## monoclinic ZrO2 (P21/c), Cl on O's site next to Y on Zr's site, charge -1, spin 1/2, on the O site with 3 Zr at a mean 2.09 Å, about C1 symmetry, nucleus: Zr with 6 O at 2.09 to 2.29 Å and 1 Cl at 2.46 Å, with the most spin
PBEsol on HSE06 geometries results
remark: hardly checked against measurements for such a metal; the orbital term is left out, and may be large; the isotropic part lacks core polarization
Zr-91 spin-dipolar hyperfine constant A_dip (A∥ = A_iso + 2A_dip): 8.59 MHz

## ordered Hf0.5Zr0.5O2 (Pc), Al_Zr-Ta_Hf complex, polar orthorhombic phase, Hf and Zr in alternate (001) planes, charge +1, spin 1/2, about C1 symmetry, nucleus: Zr with 7 O at 2.04 to 2.30 Å, 3.67 Å from the atom with the most spin
r²SCAN on HSE06 geometries results
remark: hardly checked against measurements for such a metal; a lower, rearranged state exists; the isotropic part lacks core polarization; in a test radical the isotropic part was over 25% off the all-electron value
Zr-91 spin-dipolar hyperfine constant A_dip (A∥ = A_iso + 2A_dip): 0.17 MHz

## m-HfO2, Ti_Hf-Zr_Hf complex, charge -1, spin 1/2, about C1 symmetry, nucleus: Zr with 7 O at 2.03 to 2.29 Å, part of the defect, 3.85 Å from the atom with the most spin
r²SCAN on HSE06 geometries results
remark: hardly checked against measurements for such a metal; the isotropic part lacks core polarization; in a test radical the isotropic part was over 25% off the all-electron value
Zr-91 spin-dipolar hyperfine constant A_dip (A∥ = A_iso + 2A_dip): -0.29 MHz